DFT results

SnCoNi2 (F-43m) by r2SCAN meta-GGA (remark: doubtful) => formation energy 0.00 eV per atom
SrMgCdSi2 (P42/mmc) by TM => formation energy -0.32 eV per atom